Calculated properties

Q: What does HSE06-D3(BJ) give for the band of the antisymmetric Si-N stretch of NH bonded to two Si (mixed with the bend of OH bonded to Si; one mode per cell) at the reacting site after the step O-H* + HfCl4 → O-HfCl3* + HCl on β-Si3N4(0001) with 6.0 OH and 6.0 NH per nm² (1.5 nm² cell) (remark: not checked against measurements; the product may have lower forms)?
A: The infrared intensity per cell for polarization perpendicular to the surface is 5.2 km/mol.